Computed values

| formula | symmetry | case | method | remark | result |
|---|---|---|---|---|---|
| amorphous In-Ga oxide (In:Ga = 1:5) | - | Ga atom (bonded to 5 O at 1.90 to 1.93 Å), defect-free, quenched sample 4 | LAK on r²SCAN geometries | such values missed their lab check; a learned potential made the glass | ⁷¹Ga quadrupole coupling constant (C_Q) 20.1 MHz |
| alpha-Al2O3 | R-3c | interstitial Ni, charge +2, spin 1, about S6 symmetry, nucleus: Ni with 6 O at 1.97 Å and 2 Al at 2.24 Å, part of the defect and with the most spin | r²SCAN on HSE06 geometries | - | N↑ − N↓ in the atom's Voronoi cell 1.560 electrons |
| two-layer ZrSSe on ZrSe2 heterostructure in the AbC BaC stacking, with Se-Zr-S sequence from the bottom in the top layer | - | site order bottom to top, uppercase = anion, coherently strained layers | optB86b-vdW | not checked against measurements | absolute VBM position (referenced to the vacuum above) -5.676 eV; E_CBM w.r.t. the vacuum above the top surface -5.378 eV |
| gas-phase protolysis TiCpCl3 + N2H4 → Ti(NH2NH)CpCl2 + HCl | - | - | ωB97M-V//ωB97X-D3(BJ) | - | Eckart κ(T) for the highest transition state at T = 100 °C 1; Eckart κ(T) for the highest transition state at T = 200 °C 1; Eckart κ(T) for the highest transition state at T = 300 °C 1; Eckart κ(T) for the highest transition state at T = 400 °C 1 |